Calculated properties

Sc2SeTe2, 2D slab, bilayer, one layer rotated by 180°, Te directly above Se; PET-MAD-S 1.6+D3(BJ) (machine-learned potential); binding energy of the two layers: 0.218 J/m²
BP, 2D slab, 2L, θ = 0°, B-over-hollow registry; r²SCAN+rVV10; binding energy of the two layers: 0.256 J/m²
CaCl2, 2D slab, 2L, parallel, top-layer Cl over bottom-layer Ca; optB88-vdW; binding energy of the two layers: 0.254 J/m²
GaSe, 2D slab, bilayer, 180° twist, Se above a hollow site; PBE+D3(BJ); binding energy of the two layers: 0.296 J/m²
InGaSe2, sheet, two layers, turned 180°, Se over Se; PBE+D3(BJ); binding energy of the two layers: 0.195 J/m²
MgCl2, 2D slab, two stacked monolayers, same orientation, chlorine above deeper-lying chlorine; PBE+D4; binding energy of the two layers: 0.148 J/m²
HfSe2, 2D slab, parallel bilayer, Se-on-Se stacking; DFT (LDA); binding energy of the two layers: 0.107 J/m²
GaS, 2D slab, bilayer, 180° twist, S above a hollow site; PET-OMAD-S+D3(BJ) (machine-learned potential); binding energy of the two layers: 0.434 J/m²